Calculated properties

| Compound | System | Method | Remark | Result |
|---|---|---|---|---|
| an isolated pair of neutral He and As atoms | lowest electronic state found, head-on collision, by centre-of-mass energy | scalar-relativistic r²SCAN | not checked against measurements | distance of closest approach at 1 eV 1.998 Å; distance of closest approach at 3 eV 1.469 Å; distance of closest approach at 10 eV 1.069 Å; distance of closest approach at 30 eV 0.827 Å; distance of closest approach at 100 eV 0.589 Å; distance of closest approach at 300 eV 0.3882 Å |
| C–Mg pair (neutral atoms, isolated) | head-on approach along the lowest potential curve found, at the stated c.m. energy | scalar-relativistic r²SCAN | not checked against measurements | distance of closest approach at 1 eV 1.542 Å; distance of closest approach at 3 eV 1.443 Å; distance of closest approach at 10 eV 1.230 Å; distance of closest approach at 30 eV 0.933 Å; distance of closest approach at 100 eV 0.644 Å; distance of closest approach at 300 eV 0.4483 Å |
| S–Hf pair (neutral atoms, isolated) | head-on approach along the lowest potential curve found, at the stated c.m. energy | scalar-relativistic Hartree-Fock | not checked against measurements; lacks spin-orbit coupling, which matters here | distance of closest approach at 1 eV 1.752 Å; distance of closest approach at 3 eV 1.690 Å; distance of closest approach at 10 eV 1.550 Å; distance of closest approach at 30 eV 1.341 Å; distance of closest approach at 100 eV 1.056 Å; distance of closest approach at 300 eV 0.813 Å |
| Ti–I pair (neutral atoms, isolated) | head-on approach along the lowest potential curve found, at the stated c.m. energy | scalar-relativistic Hartree-Fock | not checked against measurements | distance of closest approach at 1000 eV 0.615 Å; distance of closest approach at 3000 eV 0.4284 Å |